When the [WO₂F₄]²⁻ dianion in the aqueous phase (S = 0 state in an octahedral environment) is calculated with ωB97M-V/SMD//B3LYP-D4 with no outer waters, the lowest W–F Wiberg bond index is 0.41, the maximum W–F Wiberg bond index is 0.57 and the W–oxo bond order (Wiberg) is 1.58.